{"compound": "PdRuTi₂Sb₂", "space_group": "I4̄2d", "method": "DFT-r2SCAN", "position of the strongest infrared absorption band [1/cm]": 224, "IR intensity of the most intense mode [km/mol]": 1012, "infrared intensity sum [km/mol]": 3297, "ω_LO,max [1/cm]": 281}
{"compound": "BeCdTe₂", "space_group": "I4̄2d", "method": "r2SCAN+rVV10 and r2SCAN", "position of the strongest infrared absorption band [1/cm]": 434, "IR intensity of the most intense mode [km/mol]": 523, "infrared intensity sum [km/mol]": 1112, "ω_LO,max [1/cm]": 453}
{"compound": "In₂TeSe₄", "space_group": "I4/m", "method": "r2SCAN+rVV10 and r2SCAN", "position of the strongest infrared absorption band [1/cm]": 113, "IR intensity of the most intense mode [km/mol]": 1121, "infrared intensity sum [km/mol]": 1898, "ω_LO,max [1/cm]": 224}
{"compound": "SnMnAg₂S₄", "space_group": "I4̄", "method": "r2SCAN and HSE06", "position of the strongest infrared absorption band [1/cm]": 274, "IR intensity of the most intense mode [km/mol]": 546, "infrared intensity sum [km/mol]": 1908, "ω_LO,max [1/cm]": 366}
{"compound": "MnH₂P₂O₇", "space_group": "C2/c", "method": "r2SCAN+U and HSE06", "position of the strongest infrared absorption band [1/cm]": 2818, "IR intensity of the most intense mode [km/mol]": 5514, "infrared intensity sum [km/mol]": 13041, "ω_LO,max [1/cm]": 2963}
{"compound": "La₄Ge₃S₁₂", "space_group": "R3c", "method": "DFT-r2SCAN", "position of the strongest infrared absorption band [1/cm]": 231, "IR intensity of the most intense mode [km/mol]": 1095, "infrared intensity sum [km/mol]": 8252, "ω_LO,max [1/cm]": 422}
{"compound": "AlSiCN", "space_group": "P3m1", "method": "DFT-r2SCAN", "position of the strongest infrared absorption band [1/cm]": 801, "IR intensity of the most intense mode [km/mol]": 2204, "infrared intensity sum [km/mol]": 5041, "ω_LO,max [1/cm]": 981}
{"compound": "RhAuF₆", "space_group": "R3̄", "method": "r2SCAN and HSE06", "position of the strongest infrared absorption band [1/cm]": 525, "IR intensity of the most intense mode [km/mol]": 797, "infrared intensity sum [km/mol]": 1655, "ω_LO,max [1/cm]": 554}
{"compound": "Ti₇Zr₅O₂₄", "space_group": "P2", "method": "DFT-r2SCAN", "position of the strongest infrared absorption band [1/cm]": 391, "IR intensity of the most intense mode [km/mol]": 9531, "infrared intensity sum [km/mol]": 63898, "ω_LO,max [1/cm]": 829}
{"compound": "C₂H₄CuN₈O₂", "space_group": "P1̄", "method": "r2SCAN+rVV10 and HSE06", "position of the strongest infrared absorption band [1/cm]": 3323, "IR intensity of the most intense mode [km/mol]": 3055, "infrared intensity sum [km/mol]": 13057, "ω_LO,max [1/cm]": 3378}
{"compound": "In3AsSe3", "space_group": "Cm", "method": "r2SCAN+rVV10 and r2SCAN", "position of the strongest infrared absorption band [1/cm]": 200, "IR intensity of the most intense mode [km/mol]": 209, "infrared intensity sum [km/mol]": 1269, "ω_LO,max [1/cm]": 253}
{"compound": "Ga2Se3", "space_group": "I41md", "method": "r2SCAN+rVV10 and r2SCAN", "position of the strongest infrared absorption band [1/cm]": 214, "IR intensity of the most intense mode [km/mol]": 271, "infrared intensity sum [km/mol]": 864, "ω_LO,max [1/cm]": 315}
{"compound": "AgIn5Se8", "space_group": "P-42m", "method": "r2SCAN+rVV10 and r2SCAN", "position of the strongest infrared absorption band [1/cm]": 170, "IR intensity of the most intense mode [km/mol]": 396, "infrared intensity sum [km/mol]": 2296, "ω_LO,max [1/cm]": 237}
{"compound": "Ca₄OCl₆", "space_group": "P6₃mc", "method": "DFT-r2SCAN", "position of the strongest infrared absorption band [1/cm]": 412, "IR intensity of the most intense mode [km/mol]": 916, "infrared intensity sum [km/mol]": 3543, "ω_LO,max [1/cm]": 476}
{"compound": "PtAg₂F₈", "space_group": "C2/m", "method": "r2SCAN and HSE06", "position of the strongest infrared absorption band [1/cm]": 565, "IR intensity of the most intense mode [km/mol]": 600, "infrared intensity sum [km/mol]": 2261, "ω_LO,max [1/cm]": 613}
{"compound": "BiNa₃O₄", "space_group": "P2/c", "method": "DFT-r2SCAN", "position of the strongest infrared absorption band [1/cm]": 306, "IR intensity of the most intense mode [km/mol]": 799, "infrared intensity sum [km/mol]": 3332, "ω_LO,max [1/cm]": 592}
{"compound": "LiCa3RuO6", "space_group": "R-3c", "method": "r2SCAN and HSE06", "position of the strongest infrared absorption band [1/cm]": 237, "IR intensity of the most intense mode [km/mol]": 1913, "infrared intensity sum [km/mol]": 10394, "ω_LO,max [1/cm]": 736}
{"compound": "AgSrTeF", "space_group": "P4/nmm", "method": "DFT-r2SCAN", "position of the strongest infrared absorption band [1/cm]": 261, "IR intensity of the most intense mode [km/mol]": 360, "infrared intensity sum [km/mol]": 966, "ω_LO,max [1/cm]": 340}
{"compound": "CuSm₂CsSe₄", "space_group": "Cmcm", "method": "r2SCAN+rVV10 and r2SCAN", "position of the strongest infrared absorption band [1/cm]": 163, "IR intensity of the most intense mode [km/mol]": 471, "infrared intensity sum [km/mol]": 1777, "ω_LO,max [1/cm]": 214}
{"compound": "Sr₂GeO₄", "space_group": "P2₁/c", "method": "DFT-r2SCAN", "position of the strongest infrared absorption band [1/cm]": 709, "IR intensity of the most intense mode [km/mol]": 476, "infrared intensity sum [km/mol]": 3784, "ω_LO,max [1/cm]": 841}
{"compound": "CoSrF₅", "space_group": "C2/c", "method": "r2SCAN+U and HSE06", "position of the strongest infrared absorption band [1/cm]": 573, "IR intensity of the most intense mode [km/mol]": 664, "infrared intensity sum [km/mol]": 2093, "ω_LO,max [1/cm]": 685}
{"compound": "CaSr₂PN", "space_group": "P4/mmm", "method": "DFT-r2SCAN", "position of the strongest infrared absorption band [1/cm]": 320, "IR intensity of the most intense mode [km/mol]": 2225, "infrared intensity sum [km/mol]": 5680, "ω_LO,max [1/cm]": 442}
{"compound": "Pd₂P₂O₇", "space_group": "C2/c", "method": "DFT-r2SCAN", "position of the strongest infrared absorption band [1/cm]": 1037, "IR intensity of the most intense mode [km/mol]": 1608, "infrared intensity sum [km/mol]": 8403, "ω_LO,max [1/cm]": 1210}
{"compound": "Ag2Cu3F8", "space_group": "C2/m", "method": "r2SCAN and HSE06", "position of the strongest infrared absorption band [1/cm]": 387, "IR intensity of the most intense mode [km/mol]": 493, "infrared intensity sum [km/mol]": 2252, "ω_LO,max [1/cm]": 528}
{"compound": "SrLaCuTe3", "space_group": "Cmcm", "method": "r2SCAN+rVV10 and r2SCAN", "position of the strongest infrared absorption band [1/cm]": 127, "IR intensity of the most intense mode [km/mol]": 373, "infrared intensity sum [km/mol]": 1043, "ω_LO,max [1/cm]": 175}
{"compound": "FeTi₄P₆O₂₄", "space_group": "P1̄", "method": "r2SCAN+U and HSE06", "position of the strongest infrared absorption band [1/cm]": 947, "IR intensity of the most intense mode [km/mol]": 6296, "infrared intensity sum [km/mol]": 53249, "ω_LO,max [1/cm]": 1291}
{"compound": "Li3Sb", "space_group": "Fm-3m", "method": "DFT-r2SCAN", "position of the strongest infrared absorption band [1/cm]": 164, "IR intensity of the most intense mode [km/mol]": 1461, "infrared intensity sum [km/mol]": 1528, "ω_LO,max [1/cm]": 342}
{"compound": "AgYBaTe₂Se", "space_group": "Cmcm", "method": "r2SCAN+rVV10 and r2SCAN", "position of the strongest infrared absorption band [1/cm]": 125, "IR intensity of the most intense mode [km/mol]": 363, "infrared intensity sum [km/mol]": 1207, "ω_LO,max [1/cm]": 192}
{"compound": "Ca₃Si₂As₄", "space_group": "P2₁/c", "method": "DFT-r2SCAN", "position of the strongest infrared absorption band [1/cm]": 187, "IR intensity of the most intense mode [km/mol]": 545, "infrared intensity sum [km/mol]": 3217, "ω_LO,max [1/cm]": 492}
{"compound": "MgCa₂S₃", "space_group": "P3̄m1", "method": "DFT-r2SCAN", "position of the strongest infrared absorption band [1/cm]": 236, "IR intensity of the most intense mode [km/mol]": 1384, "infrared intensity sum [km/mol]": 2946, "ω_LO,max [1/cm]": 368}
{"compound": "AlPO4", "space_group": "C2", "method": "DFT-r2SCAN", "position of the strongest infrared absorption band [1/cm]": 1120, "IR intensity of the most intense mode [km/mol]": 677, "infrared intensity sum [km/mol]": 4368, "ω_LO,max [1/cm]": 1266}
{"compound": "RhScSr₃O₆", "space_group": "R3̄c", "method": "DFT-r2SCAN", "position of the strongest infrared absorption band [1/cm]": 557, "IR intensity of the most intense mode [km/mol]": 1609, "infrared intensity sum [km/mol]": 7106, "ω_LO,max [1/cm]": 639}